1. Sc2Se3 [P-3m1]: r2SCAN+rVV10 V/N 24 Å^3/atom
2. Hf3Mn2Ga6 [Pmmn], (011) surface, ending in 2 Mn over Ga and HfGa and, on the other side, ending in Ga over Ga and Hf: r2SCAN meta-GGA surface energy γ̄ (mean of top and bottom surfaces) 1.53 J/m2, average tensile surface stress (τ11 + τ22)/2 1.8 N/m
3. HfO4Zr [Pc], substitutional W on the Hf site paired with substitutional Si on the Hf site (WHf–SiHf), ordered mixed crystal: HSE06 hybrid DFT (remark: some electrons of Si_Hf–W_Hf(-3) may be the host's own) (3-/1-) level relative to the valence band maximum 5.04 eV, (3-/1-) level's depth below the conduction band minimum 0.55 eV
4. Cs2Ni3S4 [P6_3/mmc], substitutional O on the S site (OS), at (0, 0, 0.15), Wyckoff 4e, for the growth condition that minimizes the defect's E_f: r2SCAN+rVV10 with HSE06 band edges charge-state +1 formation energy (EF at the VB maximum) 0.68 eV, charge-state 0 formation energy (EF at the VB maximum) 0.78 eV
5. Ag2BaTe2 [Pnma], (210) slab, Te-terminated, with Te and Ba beneath: r2SCAN+rVV10 Δz of surface Te (positive away from the slab center) 0.29 Å
6. wurtzite GaN, substitutional Si on the Ga site paired with substitutional Be on the Ga site (SiGa–BeGa): HSE06 hybrid DFT pair binding energy (energy cost of separating the pair) for Fermi level at the valence band maximum 0.07 eV, pair binding energy (energy cost of separating the pair) for Fermi level in the middle of the gap 0.48 eV, pair binding energy (energy cost of separating the pair) for Fermi level at the conduction band minimum 0.48 eV, pair binding energy (energy cost of separating the pair) for neutral pair from neutral constituents 3.27 eV
7. Gd0.125Bi0.875VO4 [I4_1/amd], disordered solid solution: r2SCAN meta-GGA ΔEf -2.3 eV per atom
8. zinc-blende AsGa, substitutional Mg on the Ga site paired with substitutional Mg on the Ga site (MgGa–MgGa): HSE06 hybrid DFT (remark: shallow levels aren't counted) sole stable charge state q -2 e